A Mn atom (in C5H5Mn; bonded to 5 C, and to 2 O of the surface) of the adsorbed product of the step O-H* + MnCp2 → O-Mn(C5H5)* + CpH on hydroxylated α-cristobalite SiO$_{2}$(101) (single silanols, 4.9 OH/nm²) (coverage = 0.61/nm2) was studied in r2SCAN ΔSCF on r2SCAN+rVV10 geometries (remark: not checked against measurements; the product may have lower forms; less sure, as electrons probably drifted into a level that the hole pulls down; about the mean of a spin-split line; less sure for a transition metal in a compound), where its core-level Mn 2p3/2 binding-energy shift (relative to Mn bonded to 8 C in gaseous Mn(MeCp)(CO)3) equals 0.23 eV and its final-state (screening) part of the Mn 2p3/2 shift (relative to Mn bonded to 8 C in gaseous Mn(MeCp)(CO)3) equals 1.12 eV.